DFT results

Calculations on YNi4In8 intermetallic in I4/mmm with r2SCAN yield a field gradient Vzz (Y) of 3.46 ×10²¹ V/m², a field gradient's asymmetry (Y) of 0.00, a field gradient Vzz (Ni) of -2.10 ×10²¹ V/m², a field gradient's asymmetry (Ni) of 0.02, a quadrupole coupling size (Ni) of 8.23 MHz and a highest NQR line (Ni) of 4.12 MHz.

Calculations on MgIn2(BO3)2 in P-1 with r2SCAN yield a field gradient Vzz (Mg) of 0.89 ×10²¹ V/m², a field gradient's asymmetry (Mg) of 0.30, a quadrupole coupling size (Mg) of 4.27 MHz, a highest NQR line (Mg) of 1.26 MHz, a field gradient Vzz (In) of -21.9 ×10²¹ V/m² and a field gradient's asymmetry (In) of 0.54.

With r2SCAN+rVV10, we obtain for In3SnBi4 in C2/m a field gradient Vzz (Sn) of -3.93 ×10²¹ V/m² and a field gradient's asymmetry (Sn) of 0.41.

Calculations on Au2MnAl intermetallic in P4/mmm with r2SCAN yield a field gradient Vzz (Mn) of -1.75 ×10²¹ V/m², a field gradient's asymmetry (Mn) of 0.00, a quadrupole coupling size (Mn) of 14.0 MHz, a highest NQR line (Mn) of 4.20 MHz, a field gradient Vzz (Al) of 1.11 ×10²¹ V/m² and a field gradient's asymmetry (Al) of 0.00.

Calculations on Nb2Mn3Ir intermetallic in C2/m with r2SCAN yield a field gradient Vzz (Nb) of -2.64 ×10²¹ V/m², a field gradient's asymmetry (Nb) of 0.41, a quadrupole coupling size (Nb) of 20.4 MHz and a highest NQR line (Nb) of 3.35 MHz.

Calculations on ScPt6Zn5 in Cmmm with r2SCAN yield a field gradient Vzz (Sc) of -2.18 ×10²¹ V/m², a field gradient's asymmetry (Sc) of 0.15, a quadrupole coupling size (Sc) of 11.6 MHz and a highest NQR line (Sc) of 2.48 MHz.

With r2SCAN, we obtain for CaLaRhPd intermetallic in Amm2 a field gradient Vzz (Ca) of 1.07 ×10²¹ V/m², a field gradient's asymmetry (Ca) of 0.81, a quadrupole coupling size (Ca) of 1.06 MHz, a highest NQR line (Ca) of 0.211 MHz, a field gradient Vzz (La) of 2.00 ×10²¹ V/m² and a field gradient's asymmetry (La) of 0.16.

Calculations on NbV5Sn2 intermetallic in P-4m2 with r2SCAN yield a field gradient Vzz (Nb) of 3.99 ×10²¹ V/m², a field gradient's asymmetry (Nb) of 0.27, a quadrupole coupling size (Nb) of 30.9 MHz, a highest NQR line (Nb) of 5.12 MHz, a field gradient Vzz (Sn) of -3.88 ×10²¹ V/m² and a field gradient's asymmetry (Sn) of 0.15.

Calculations on CaRh3GaGe (calcium rhodium gallium germanide) in P-6m2 with r2SCAN yield a field gradient Vzz (Ga) of -8.44 ×10²¹ V/m², a field gradient's asymmetry (Ga) of 0.00, a quadrupole coupling size (Ga) of 34.9 MHz, a highest NQR line (Ga) of 17.4 MHz, a field gradient Vzz (Ge) of -8.95 ×10²¹ V/m² and a field gradient's asymmetry (Ge) of 0.00.

With r2SCAN, we obtain for Mg5Bi intermetallic in R32 a field gradient Vzz (Bi) of -7.16 ×10²¹ V/m², a field gradient's asymmetry (Bi) of 0.00, a quadrupole coupling size (Bi) of 73.0 MHz and a highest NQR line (Bi) of 12.2 MHz.

With r2SCAN, we obtain for BaMg12 intermetallic in I4/mmm a field gradient Vzz (Ba) of 3.27 ×10²¹ V/m², a field gradient's asymmetry (Ba) of 0.00, a quadrupole coupling size (Ba) of 18.7 MHz and a highest NQR line (Ba) of 9.34 MHz.

With r2SCAN, we obtain for NaLa2RhO6 in P21/c a field gradient Vzz (Na) of 0.86 ×10²¹ V/m², a field gradient's asymmetry (Na) of 0.64, a quadrupole coupling size (Na) of 2.17 MHz, a highest NQR line (Na) of 1.15 MHz, a field gradient Vzz (La) of -10.7 ×10²¹ V/m² and a field gradient's asymmetry (La) of 0.26.

With r2SCAN, we obtain for Ca3Pa2ZrN6 (calcium protactinium zirconium nitride) in C2/m a field gradient Vzz (Zr) of 3.93 ×10²¹ V/m², a field gradient's asymmetry (Zr) of 0.01, a quadrupole coupling size (Zr) of 16.7 MHz and a highest NQR line (Zr) of 5.02 MHz.

Calculations on Ca2Ag3Al intermetallic in P6_3/mmc with r2SCAN yield a field gradient Vzz (Al) of 0.81 ×10²¹ V/m², a field gradient's asymmetry (Al) of 0.00, a quadrupole coupling size (Al) of 2.89 MHz and a highest NQR line (Al) of 0.866 MHz.

With r2SCAN, we obtain for Fe2PdPt4Cu intermetallic in P4mm a field gradient Vzz (Pd) of -1.15 ×10²¹ V/m², a field gradient's asymmetry (Pd) of 0.00, a quadrupole coupling size (Pd) of 18.3 MHz, a highest NQR line (Pd) of 5.49 MHz, a field gradient Vzz (Cu) of -0.65 ×10²¹ V/m² and a field gradient's asymmetry (Cu) of 0.00.

With r2SCAN, we obtain for Sr2PtRhO6 (strontium platinum rhodium oxide) in C2/m a field gradient Vzz (Sr) of 6.15 ×10²¹ V/m², a field gradient's asymmetry (Sr) of 1, a quadrupole coupling size (Sr) of 45.4 MHz, a highest NQR line (Sr) of 6.91 MHz, a field gradient Vzz (Rh) of -12.8 ×10²¹ V/m² and a field gradient's asymmetry (Rh) of 0.21.